Computed values

Within r2SCAN+U, Ba3Cu3InO12Sc3 (I222) is found to have a calculated least direct gap of 2.38 eV. Within r2SCAN+rVV10, C20H18N4NiO6 (P-1) is found to have a calculated least direct gap of 3.19 eV. Within HSE06, Fr2NaMoI6 (Fm-3m) is found to have a calculated least direct gap of 2.56 eV. InGaAlSb3 (Imm2) was studied in GW (G0W0 from r2SCAN), where its calculated least direct gap equals 0.98 eV, its quasiparticle weight at valence top equals 0.77, its quasiparticle weight at conduction bottom equals 0.78, its calculated band gap with spin-orbit coupling equals 0.77 eV and its calculated least direct gap with spin-orbit coupling equals 0.77 eV. LaHf2F11 (Ibam) was studied in HSE06, where its calculated least direct gap equals 9.11 eV, its calculated band gap with spin-orbit coupling equals 9.00 eV and its calculated least direct gap with spin-orbit coupling equals 9.10 eV. Within r2SCAN+rVV10, Cu2K2PuSe4 (C2/m) is found to have a calculated least direct gap of 0.20 eV and a calculated band gap with spin-orbit coupling of 0.21 eV. Within HSE06, GaMn2O6Zn (P1) is found to have a calculated least direct gap of 1.64 eV. Within HSE06, VSb2Se4 (C2/m) is found to have a calculated least direct gap of 1.24 eV. Within HSE06, NpO12Rb2W3 (R-3m) is found to have a calculated least direct gap of 2.36 eV. CaLa2Cu2O6 (I4/mmm) was studied in HSE06, where its calculated least direct gap equals 3.46 eV. Bi14O24W (P1) was studied in HSE06, where its calculated least direct gap equals 3.85 eV, its calculated band gap with spin-orbit coupling equals 3.47 eV and its calculated least direct gap with spin-orbit coupling equals 3.50 eV. Within HSE06, BaCuBe2F8 (C2/m) is found to have a calculated least direct gap of 4.80 eV. Within r2SCAN+rVV10, SiSb (C2/m) is found to have a calculated least direct gap of 0.96 eV and a calculated band gap with spin-orbit coupling of 0.70 eV. Within HSE06, BiO3Sc (R3m) is found to have a calculated least direct gap of 4.65 eV, a calculated band gap with spin-orbit coupling of 4.08 eV and a calculated least direct gap with spin-orbit coupling of 4.40 eV. Within HSE06, F6MgTi (R-3) is found to have a calculated least direct gap of 7.04 eV and a calculated band gap with spin-orbit coupling of 7.02 eV. Within r2SCAN, ORb5Tl3 (Cmcm) is found to have a calculated least direct gap of 0.36 eV and a calculated band gap with spin-orbit coupling of 0.28 eV. Within r2SCAN+rVV10, Br5Ca3I (Cmmm) is found to have a calculated least direct gap of 4.47 eV and a calculated band gap with spin-orbit coupling of 4.33 eV. Within HSE06, KCuTe (P-6m2) is found to have a calculated least direct gap of 1.77 eV, a calculated band gap with spin-orbit coupling of 1.44 eV and a calculated least direct gap with spin-orbit coupling of 1.60 eV. Within HSE06, C2H6AlCl3Se (Pbcm) is found to have a calculated least direct gap of 6.10 eV and a calculated band gap with spin-orbit coupling of 5.98 eV. Ba2Cu5GdS6 (C2/m) was studied in HSE06, where its calculated least direct gap equals 2.05 eV. Ca2ILiO6 (P2_1/c) was studied in HSE06, where its calculated least direct gap equals 5.21 eV, its calculated band gap with spin-orbit coupling equals 5.03 eV and its calculated least direct gap with spin-orbit coupling equals 5.22 eV. Within r2SCAN, AgBiO5Se (C2/c) is found to have a calculated least direct gap of 1.14 eV and a calculated band gap with spin-orbit coupling of 0.82 eV. Within HSE06, AsBaO6Te (P312) is found to have a calculated least direct gap of 3.46 eV. Within HSE06, Cs2MnNp2S6 (C2/m) is found to have a calculated least direct gap of 2.21 eV.